Calculated properties

## diffusion of the Si self-interstitial along the (101) twin boundary in MnP-type NiSi
PBEsol results
remark: not checked against measurements; a path might leave an antisite behind
migration barrier Em, [010] direction: 1.57 eV

## α-quartz SiO2 (P3221), silicon monovacancy, charge -3, spin 1/2, about C1 symmetry, nucleus: O with 2 Si at 1.59 to 1.65 Å, 4.97 Å from the atom with the most spin
r2SCAN on HSE06 geometries results
remark: HSE06, which gave the structure, may spread the hole too far; in a test radical the isotropic part was over 25% off the all-electron value
¹⁷O A_iso: -14.7 MHz
uniaxial hyperfine constant b of the oxygen-17 nucleus (A∥ = a + 2b): -2.63 MHz

## clean (110) surface of molybdenum, reaction [C6H5N]H* + SiH2(NEt2)2 → [C6H5N]SiH2(NEt2)* + HNEt2 (SiH2(NEt2)2 = bis(diethylamino)silane) at a full inhibitor layer of aniline (bound by aniline → C6H6N* + ½ H2; 2.6 per nm²), 1.54 nm² supercell
r2SCAN+rVV10 results
remark: not checked against measurements
ΔEr for forming the adsorbed products from the non-interacting reactants: -0.28 eV
net reaction energy with reactants and products at infinite separation: 0.01 eV

## benzotriazole adsorbed on bare Ir(111), coverage 0.98 per nm², intact
rev-vdW-DF2 results
shortest bond from adsorbate C to surface Ir: 2.15 Å